Calculated properties

## Hf₂Pd₂LiAg [Amm2, No. 38]
LDA results
density of states within about 0.2 eV of the Fermi level: 0.389 states/eV per atom

## zinc-blende GaN [F-43m], -2.4% biaxial strain in the (001) plane, other dimensions held
rMS-RPBEl results
calculated band gap: 1.98 eV
observed: unstrained GaN (zincblende, F-43m): band gap = 3.3 eV (low temperature)

## 2H-SiC [P63mc], +0.5% uniaxial strain along [11-20]
r2SCAN results
lowest optical phonon at the zone centre (negative if imaginary): 271.0 cm⁻¹
mean lattice thermal conductivity at 300 K: 452.6 W/(m K)
lattice thermal conductivity across the c axis at 300 K: 476.1 W/(m K)
lattice thermal conductivity along the c axis at 300 K: 405.6 W/(m K)
mean lattice thermal conductivity at 300 K with a single isotope of each element: 509.1 W/(m K)
observed: unstrained SiC (6H, P63mc): thermal conductivity = 500 W/(m K) (300 K), thermal conductivity = 490 W/(m K) (single crystal, in the basal plane, 300 K, high purity), thermal conductivity = 273 W/(m K) (single crystal, along c, 300 K, semi-insulating)

## ordered Cs₀.₅Rb₀.₅MgAs [P4mm, No. 99]
PET-MAD-S 1.6 (machine-learned potential) results
volume: 29.9 Å³ per atom